Simulation summary

| crystal | symmetry | functional | computed band gap [eV] |
|---|---|---|---|
| CdBe4Te5 | I-4m2 | DD-r2SCANH with spin-orbit coupling | 2.5 |